{"compound": "amorphous-phase InGaZnO₄", "system": "O atom (neighbours Zn at 1.89 Å (which has 4 O), Zn at 1.94 Å (4 O), Ga at 2.01 Å (5 O), In at 2.34 Å (6 O)), defect-free, quenched sample 2, 1 eV broadening, energy scale calibrated to ZnO's measured peak", "method": "r²SCAN with a full core hole", "remark": "not checked against measurements; a learned potential made the glass", "peak cross-section of the O K-edge absorption (1st of 3 peaks) [Mb]": 1.23, "peak cross-section of the O K-edge absorption (2nd of 3 peaks) [Mb]": 0.73, "peak cross-section of the O K-edge absorption (3rd of 3 peaks) [Mb]": 0.53}